## Nb₄CoP in P4/mcc, #124
DFT (r2SCAN) results
ε2^inter(0.5 eV): 87
ε2^inter(0.75 eV): 54
ε2^inter(1 eV): 44
ε2^inter(1.25 eV): 37
ε2^inter(1.5 eV): 39
ε2^inter(2 eV): 35

## Er₂Ni₂In in Cmmm, #65
DFT (r2SCAN) results
ε2^inter(0.5 eV): 68
ε2^inter(0.75 eV): 46
ε2^inter(1 eV): 28
ε2^inter(1.25 eV): 22
ε2^inter(1.5 eV): 23
ε2^inter(2 eV): 15

## Sr₂Rh₃Sb in P6₃/mmc, #194
DFT (r2SCAN) results
ε2^inter(0.5 eV): 58
ε2^inter(0.75 eV): 45
ε2^inter(1 eV): 44
ε2^inter(1.25 eV): 28
ε2^inter(1.5 eV): 20
ε2^inter(2 eV): 16

## Cr2C in P-3m1
DFT (r2SCAN) results
ε2^inter(0.5 eV): 65
ε2^inter(0.75 eV): 28
ε2^inter(1 eV): 26
ε2^inter(1.25 eV): 34
ε2^inter(1.5 eV): 35
ε2^inter(2 eV): 32

## Heusler Rh₂MnSn in Fm3̄m, #225
DFT (r2SCAN) results
ε2^inter(0.5 eV): 29
ε2^inter(0.75 eV): 21
ε2^inter(1 eV): 15
ε2^inter(1.25 eV): 16
ε2^inter(1.5 eV): 16
ε2^inter(2 eV): 14

## Ca₂ScPt₄Si₃ in P4̄m2, #115
DFT (r2SCAN) results
ε2^inter(0.5 eV): 77
ε2^inter(0.75 eV): 54
ε2^inter(1 eV): 31
ε2^inter(1.25 eV): 25
ε2^inter(1.5 eV): 19
ε2^inter(2 eV): 9.4

## Pd₂Cu₃ in P4/mmm, #123
DFT (r2SCAN) results
ε2^inter(3 eV): 9.3
ε2^inter(5 eV): 5.6

## Ta₂Rh₃ in Fdd2, #43
DFT (r2SCAN) results
ε2^inter(0.5 eV): 59
ε2^inter(0.75 eV): 69
ε2^inter(1 eV): 53
ε2^inter(1.25 eV): 42
ε2^inter(1.5 eV): 40
ε2^inter(2 eV): 29

## Mg₂HfIn₄ in Cmmm, #65
DFT (r2SCAN) results
ε2^inter(0.5 eV): 57
ε2^inter(0.75 eV): 54
ε2^inter(1 eV): 54
ε2^inter(1.25 eV): 38
ε2^inter(1.5 eV): 30
ε2^inter(2 eV): 20

## Sc₅Mg₄ in P6₃/mcm, #193
DFT (r2SCAN) results
ε2^inter(0.5 eV): 77
ε2^inter(0.75 eV): 42
ε2^inter(1 eV): 22
ε2^inter(1.25 eV): 20
ε2^inter(1.5 eV): 19
ε2^inter(2 eV): 16

## AgGa7Al3 in P3m1
DFT (r2SCAN) results
ε2^inter(3 eV): 12
ε2^inter(5 eV): 2.4

## BaNi₂Al₉ in P6/mmm, #191
DFT (r2SCAN) results
ε2^inter(3 eV): 19
ε2^inter(5 eV): 5.9

## BaAgSi in P2₁3, #198
DFT (r2SCAN) results
ε2^inter(3 eV): 12
ε2^inter(5 eV): 5.1

## Mo₂MnSnN in P4/mmm, #123
DFT (r2SCAN) results
ε2^inter(0.5 eV): 80
ε2^inter(0.75 eV): 50
ε2^inter(1 eV): 39
ε2^inter(1.25 eV): 29
ε2^inter(1.5 eV): 32
ε2^inter(2 eV): 23

## Sr₂Al₃Ge in Pmm2, #25
DFT (r2SCAN) results
ε2^inter(3 eV): 16
ε2^inter(5 eV): 5.5

## CaAuIn in P6₃/mmc, #194
DFT (r2SCAN) results
ε2^inter(0.5 eV): 20
ε2^inter(0.75 eV): 18
ε2^inter(1 eV): 16
ε2^inter(1.25 eV): 16
ε2^inter(1.5 eV): 13
ε2^inter(2 eV): 21